Formula; Symmetry; Functional; Computed bandgap energy [eV]
Sc6AuC4; Cmcm; r²SCAN; 0.00
Rb2CaFeF6; I4/mmm; HSE; 3.95